## cubic FeN in No. 216
DFT-r2SCAN results
ρ: 5.30 g cm⁻³
decomposition energy (negative if stable): -106 meV per atom
cohesive energy: 4.88 eV atom⁻¹

## triclinic MgMnTa2Se6 in No. 1
r2SCAN+rVV10 results
ρ: 6.64 g cm⁻³
decomposition energy (negative if stable): 60 meV per atom
cohesive energy: 4.80 eV atom⁻¹
electronic DOS g(E_F): 0.35 per eV per atom